r2SCAN+SOC predicts that Al4PdY5 in P4/mmm (remark: doubtful: it includes the strain energy of another functional's geometry) has a ΔH_f of -0.55 eV/atom.

PBEsol predicts that ordered InP0.625As0.25Sb0.125 in Amm2 has a ΔH_f of -0.17 eV/atom.

HSE06 predicts that CuAuO2 in P63/mmc (remark: doubtful: it includes the strain energy of another functional's geometry) has a ΔH_f of -0.23 eV/atom.

PBEsol predicts that MgW4Ir5 in P4/mmm has a ΔH_f of -0.30 eV/atom.

r2SCAN gives AgCa3Mg2 in P4/mmm a ΔH_f of -0.14 eV/atom.

HSE06 gives IrNi2Zn3Zr3 in P-62m (remark: doubtful: it includes the strain energy of another functional's geometry) a ΔH_f of -0.48 eV/atom.

HSE06 gives O2RbSb in C2/c a ΔH_f of -1.48 eV/atom.

SevenNet-l3i5 (machine-learned potential) predicts that CrN4Ti4 in I4/m has a ΔH_f of -1.43 eV/atom.